crystal  system  theory  remark  energy of the most energetic O recoil in the target [eV]  energy of the most energetic Si recoil in the target [eV]  energy of the most energetic F recoil in the target [eV]
reconstructed F-terminated a-SiO2 surface  one impact of a neutral 50 eV Ar atom, incident along the normal, on a line that passes 0.81 Å from F at the top and 1.47 Å from Si 1.3 Å below the top, slab at 0 K  r²SCAN molecular dynamics  the total energy wasn't well conserved; one trajectory, not a mean; a learned potential made the glass  4.05  5.87  14.10